| formula | case | theory | remark | result |
|---|---|---|---|---|
| layer of adsorbed CH3O on Al-terminated D0₂₃-ZrAl3(110) | 1.47 nm² cell | RPBE//rev-vdW-DF2 | not checked against measurements; the surface itself rearranges | mean formation energy per adsorbate (8.2 per nm², against CH4(g), H2O(g) and H2(g)) 0.51 eV; mean formation energy per adsorbate (10.9 per nm², against CH4(g), H2O(g) and H2(g)) 0.74 eV |
| PtSSe on GaS with the S plane at the interface (S-Pt-Se upward), AbbA CaB stacking | sites lettered from the bottom, anions in capitals, strained to a common lattice | rev-vdW-DF2 | not checked against measurements; sensitive to the choice of valence shells | energy relative to AbbA BcA stacking 4.62 meV per unit cell; interlayer spacing between the facing atomic planes 2.968 Å |
| reaction SiH3CH3* → CH3* + SiH3* on Si-terminated C54-TiSi2(111) precovered with 17.6 Ti per nm² | 1.36 nm² cell | rev-vdW-DF2 | this method missed its lab check on clean surfaces' barriers; the program warned about an electronic state; an adsorbed state may be short-lived; it may split as it lands; the barrier may be far too high, as the path may not begin at the reactant's lowest pose; the path may rise further; only an estimate, as no saddle converged; further bonds break past the saddle | activation barrier from the adsorbed reactant 1.73 eV |
| clean Y2O3(111) surface of the bixbyite phase | ligand transfer O* + SO2Cl2 → O-SO2Cl* + Cl*, which hands Cl to a top Y atom (originally bonded to 5 O), 1.94 nm² cell | r2SCAN+rVV10 | the saddle covers only a later part of the step | Bader charge of the reacting Y atom at the transition state 2.21 e; Bader charge of the reacting O atom at the transition state -1.36 e; Bader charge of the reacting S atom at the transition state 3.15 e; Bader charge of the reacting Cl atom at the transition state -0.58 e |